r2SCAN gives a Zn atom (bonded to 4 O at 1.93 to 2.08 Å) in a-InZnO (In:Zn = 1:1) (non-defective cell, melt-quench realization 5) (remark: such values missed their lab check; a learned potential made the glass) a quadrupole coupling C_Q of ⁶⁷Zn of -17.1 MHz and a field-gradient asymmetry η of 0.33.
r2SCAN predicts that a Zn atom (bonded to 5 O at 2.01 to 2.24 Å) in amorphous Ga-Zn oxide (Ga:Zn = 1:5) (defect-free, quenched sample 3) (remark: such values missed their lab check; a learned potential made the glass) has a quadrupole coupling C_Q of ⁶⁷Zn of 9.0 MHz and a field-gradient asymmetry η of 0.82.
HSE06 on r2SCAN geometries gives a Zn atom (bonded to 5 O; 3.79 Å from the defect) at an O vacancy holding one H (charge -1; as H on metal; the missing O was bonded to 1 In and 2 Ga; nearest metals Ga at 1.9 Å, In at 2.0 Å, Ga at 2.5 Å, Zn at 2.7 Å and In at 3.1 Å) in amorphous In-Ga-Zn-O (In:Ga:Zn = 1:2:1) (remark: such values missed their lab check; a learned potential made the glass; metals trap two of the electrons, and in HSE06 such forms are almost never as stable as charge +1; includes a lasting rearrangement of the glass) a quadrupole coupling C_Q of ⁶⁷Zn of -12.2 MHz.
r2SCAN predicts that a Zn atom (bonded to 4 O at 1.95 to 2.03 Å) in a-InZnO (In:Zn = 2:1) (non-defective cell, melt-quench realization 3) (remark: such values missed their lab check; a learned potential made the glass) has a quadrupole coupling C_Q of ⁶⁷Zn of -8.2 MHz and a field-gradient asymmetry η of 0.82.
HSE06 on r2SCAN geometries gives a Zn atom (bonded to 4 O; 2.37 Å from the defect) at interstitial H (charge +1; as a hydroxyl; nearest metals Zn at 2.4 Å, Zn at 2.4 Å, Zn at 2.5 Å, Zn at 2.6 Å and In at 2.8 Å) in amorphous In-Zn oxide (In:Zn = 1:2) (remark: such values missed their lab check; a learned potential made the glass; the sign means little, as η is near 1) a quadrupole coupling C_Q of ⁶⁷Zn of -19.2 MHz.
LAK on r2SCAN geometries gives a Zn atom (bonded to 4 O; to 5 O without the defect; 2.33 Å from the defect) at an O vacancy holding one H (charge +1; as H on metal; the missing O was bonded to 1 Ga and 3 Zn; nearest metals Ga at 1.7 Å, Zn at 2.2 Å, Zn at 2.3 Å, Zn at 2.6 Å and Zn at 3.4 Å) in a-GaZnO (Ga:Zn = 1:2) (remark: such values missed their lab check; a learned potential made the glass) a quadrupole coupling C_Q of ⁶⁷Zn of -26.3 MHz.
r2SCAN gives a Zn atom (bonded to 4 O at 1.89 to 2.09 Å) in amorphous In-Ga-Zn oxide (In:Ga:Zn = 1:4:1) (defect-free, quenched sample 8) (remark: such values missed their lab check; a learned potential made the glass) a quadrupole coupling C_Q of ⁶⁷Zn of 23.9 MHz and a field-gradient asymmetry η of 0.72.
r2SCAN gives a Zn atom (bonded to 4 O; 3.42 Å from the defect) at interstitial H (charge -1; as H on metal; nearest metals Ga at 1.5 Å, Zn at 2.8 Å, Zn at 2.9 Å, Ga at 3.1 Å and Ga at 3.2 Å) in amorphous Ga-Zn oxide (Ga:Zn = 1:1) (remark: such values missed their lab check; a learned potential made the glass; usually not the lowest form at this charge; the sign means little, as η is near 1) a quadrupole coupling C_Q of ⁶⁷Zn of 13.8 MHz and a field-gradient asymmetry η of 0.99.
HSE06 on r2SCAN geometries predicts that a Zn atom (bonded to 4 O at 1.94 to 2.04 Å) in amorphous In-Ga-Zn-O (In:Ga:Zn = 2:1:3) (non-defective cell, melt-quench realization 4) (remark: such values missed their lab check; a learned potential made the glass) has a quadrupole coupling C_Q of ⁶⁷Zn of -22.2 MHz.
HSE06 on r2SCAN geometries predicts that a Zn atom (neighbours O at 1.94, 1.94 and 2.03 Å; H at 1.76 Å; nearest metal In at 3.08 Å; 1.76 Å from the defect) at an O vacancy holding two H (charge +2; as one H on metal and a hydroxyl; the missing O was bonded to 2 In and 2 Zn; nearest metals Zn at 1.9 Å, In at 2.2 Å, In at 2.5 Å, Zn at 2.6 Å and Ga at 3.3 Å) in amorphous In-Ga-Zn-O (In:Ga:Zn = 1:1:2) (remark: such values missed their lab check; a learned potential made the glass) has a quadrupole coupling C_Q of ⁶⁷Zn of -22.2 MHz and a field-gradient asymmetry η of 0.68.
LAK on r2SCAN geometries gives a Zn atom (neighbours O at 1.96, 2.03 and 2.03 Å; H at 1.68 Å; nearest metal Zn at 2.87 Å; 1.68 Å from the defect) at two interstitial H from a split H2 (charge 0; as one H on metal and a hydroxyl; the metals nearest to either H are Zn at 1.7 Å, Zn at 1.8 Å, In at 2.7 Å, Zn at 2.7 Å and Zn at 2.7 Å) in amorphous In-Ga-Zn-O (In:Ga:Zn = 5:1:6) (remark: such values missed their lab check; a learned potential made the glass) a quadrupole coupling C_Q of ⁶⁷Zn of 14.2 MHz and a field-gradient asymmetry η of 0.83.
HSE06 on r2SCAN geometries gives a Zn atom (bonded to 4 O; to 5 O without the defect; 3.74 Å from the defect) at an O vacancy with one H 4.2 Å away (charge -1; as H on metal; the missing O was bonded to 2 In, 1 Ga and 1 Zn; the metals nearest to the vacant site are In at 1.6 Å, In at 2.0 Å, Zn at 2.2 Å, Ga at 3.3 Å and Ga at 3.4 Å) in InGaZnO4 in the amorphous phase (remark: such values missed their lab check; a learned potential made the glass; metals trap two of the electrons, and in HSE06 such forms are almost never as stable as charge +1; the sign means little, as η is near 1) a quadrupole coupling C_Q of ⁶⁷Zn of 18.3 MHz.
HSE06 on r2SCAN geometries predicts that a Zn atom (bonded to 4 O; 2.98 Å from the defect) at an O vacancy (charge +2; the missing O was bonded to 2 In and 2 Zn; nearest metals In at 2.1 Å, Zn at 2.4 Å, In at 2.5 Å, Zn at 2.7 Å and Zn at 2.9 Å) in amorphous In-Ga-Zn-O (In:Ga:Zn = 5:1:3) (remark: such values missed their lab check; a learned potential made the glass; includes a lasting rearrangement of the glass) has a quadrupole coupling C_Q of ⁶⁷Zn of -19.7 MHz.
HSE06 on r2SCAN geometries predicts that a Zn atom (bonded to 4 O at 1.91 to 2.06 Å) in amorphous In-Ga-Zn-O (In:Ga:Zn = 1:3:6) (non-defective cell, melt-quench realization 8) (remark: such values missed their lab check; a learned potential made the glass) has a quadrupole coupling C_Q of ⁶⁷Zn of -22.7 MHz.
HSE06 on r2SCAN geometries gives a Zn atom (bonded to 4 O; 3.67 Å from the defect) at an O vacancy (charge 0; the missing O was bonded to 3 In; nearest metals In at 1.7 Å, In at 1.9 Å, In at 2.0 Å, In at 3.6 Å and Zn at 3.7 Å) in amorphous In-Ga-Zn-O (In:Ga:Zn = 3:1:1) (remark: such values missed their lab check; a learned potential made the glass) a quadrupole coupling C_Q of ⁶⁷Zn of 27.8 MHz.
r2SCAN gives a Zn atom (bonded to 4 O; 3.39 Å from the defect) at an O vacancy holding one H (charge -1; as H on metal; the missing O was bonded to 2 In and 2 Zn; nearest metals Zn at 1.9 Å, In at 1.9 Å, Zn at 2.1 Å, In at 2.4 Å and Zn at 2.7 Å) in a-InZnO (In:Zn = 1:3) (remark: such values missed their lab check; a learned potential made the glass; it may ionize in a larger cell; metals trap two of the electrons, and in HSE06 such forms are almost never as stable as charge +1) a quadrupole coupling C_Q of ⁶⁷Zn of 20.6 MHz and a field-gradient asymmetry η of 0.44.
r2SCAN predicts that a Zn atom (bonded to 4 O; 3.17 Å from the defect) at an O vacancy holding one H (charge -1; as H on metal; the missing O was bonded to 1 In and 2 Zn; nearest metals Zn at 1.8 Å, Zn at 2.0 Å, In at 2.1 Å, In at 3.3 Å and Ga at 3.4 Å) in amorphous In-Ga-Zn-O (In:Ga:Zn = 3:1:2) (remark: such values missed their lab check; a learned potential made the glass; it may ionize in a larger cell; metals trap two of the electrons, and in HSE06 such forms are almost never as stable as charge +1) has a quadrupole coupling C_Q of ⁶⁷Zn of -30.6 MHz and a field-gradient asymmetry η of 0.67.
HSE06 on r2SCAN geometries predicts that a Zn atom (bonded to 5 O; 3.86 Å from the defect) at interstitial H (charge +1; as a hydroxyl; nearest metals Zn at 2.2 Å, Zn at 2.4 Å, Zn at 2.6 Å, Zn at 2.7 Å and In at 2.8 Å) in a-InZnO (In:Zn = 1:5) (remark: such values missed their lab check; a learned potential made the glass) has a quadrupole coupling C_Q of ⁶⁷Zn of 19.0 MHz.
LAK on r2SCAN geometries predicts that a Zn atom (bonded to 4 O; 2.47 Å from the defect) at interstitial H (charge -1; as a hydroxyl; nearest metals Zn at 2.2 Å, Zn at 2.4 Å, Zn at 2.5 Å, In at 3.0 Å and In at 3.1 Å) in amorphous In-Ga-Zn-O (In:Ga:Zn = 3:2:1) (remark: such values missed their lab check; a learned potential made the glass; the structure isn't a minimum in HSE06; it may ionize in a larger cell; metals trap two of the electrons, and in HSE06 such forms are almost never as stable as charge +1) has a quadrupole coupling C_Q of ⁶⁷Zn of 37.5 MHz.
r2SCAN predicts that a Zn atom (bonded to 4 O at 1.91 to 2.09 Å) in amorphous In-Ga-Zn-O (In:Ga:Zn = 2:1:2) (non-defective cell, melt-quench realization 7) (remark: such values missed their lab check; a learned potential made the glass; the sign means little, as η is near 1) has a quadrupole coupling C_Q of ⁶⁷Zn of -26.3 MHz and a field-gradient asymmetry η of 0.94.
r2SCAN predicts that a Zn atom (bonded to 4 O; to 5 O without the defect; 2.91 Å from the defect) at an O vacancy holding two H (charge 0; as two H on metals; the missing O was bonded to 2 In and 1 Ga; nearest metals In at 1.8 Å, In at 2.1 Å, Ga at 2.9 Å, In at 3.2 Å and In at 3.5 Å) in amorphous In-Ga-Zn oxide (In:Ga:Zn = 10:1:1) (remark: such values missed their lab check; a learned potential made the glass) has a quadrupole coupling C_Q of ⁶⁷Zn of 37.1 MHz and a field-gradient asymmetry η of 0.33.
LAK on r2SCAN geometries gives a Zn atom (bonded to 4 O; 3.46 Å from the defect) at an O vacancy with one H 3.9 Å away (charge -1; as H on metal; the missing O was bonded to 2 Ga and 1 Zn; the metals nearest to the vacant site are Zn at 1.2 Å, Ga at 1.8 Å, Ga at 2.2 Å, Zn at 3.1 Å and Zn at 3.6 Å) in amorphous In-Ga-Zn-O (In:Ga:Zn = 1:3:2) (remark: such values missed their lab check; a learned potential made the glass; metals trap two of the electrons, and in HSE06 such forms are almost never as stable as charge +1; includes a lasting rearrangement of the glass) a quadrupole coupling C_Q of ⁶⁷Zn of -19.5 MHz.
LAK on r2SCAN geometries gives a Zn atom (bonded to 5 O; 3.01 Å from the defect) at interstitial H (charge -1; as a hydroxyl; nearest metals Ga at 2.4 Å, Ga at 2.5 Å, Ga at 2.6 Å, Ga at 2.8 Å and Zn at 3.0 Å) in a-GaZnO (Ga:Zn = 2:1) (remark: such values missed their lab check; a learned potential made the glass; metals trap two of the electrons; includes a lasting rearrangement of the glass) a quadrupole coupling C_Q of ⁶⁷Zn of 14.9 MHz.
HSE06 on r2SCAN geometries predicts that a Zn atom (bonded to 5 O; 2.94 Å from the defect) at an O vacancy (charge 0; the missing O was bonded to 2 In and 2 Ga; nearest metals Ga at 1.6 Å, In at 1.8 Å, In at 2.5 Å, Ga at 2.8 Å and Zn at 2.9 Å) in amorphous In-Ga-Zn-O (In:Ga:Zn = 2:3:1) (remark: such values missed their lab check; a learned potential made the glass) has a quadrupole coupling C_Q of ⁶⁷Zn of -7.9 MHz.